First-principles data

Calculations on orthorhombic ZnHOF [Pmn21] with SevenNet-0 (machine-learned potential) yield a relative energy vs. the R3m polymorph of 4.73 meV per atom.
With HSE06, we obtain for trigonal Cd6S3SeTe2 [P3m1] a volume per atom of 29.1 Å³/atom.
Calculations on rhombohedral ScSbFe2O6 [R3] with optB86b-vdW (remark: not the ground state) yield a theoretical VBM–CBM gap of 0.00 eV.
Calculations on monoclinic W6Al2GaC3 [Cm] with r²SCAN yield a calculated density of 13.42 g/cm^3, a mean nearest-neighbour distance of 2.295 Å, a lattice constant a of 5.068 Å, a lattice parameter b of 8.784 Å, a c lattice constant of 7.220 Å and a β (conventional cell) of 103.5 deg.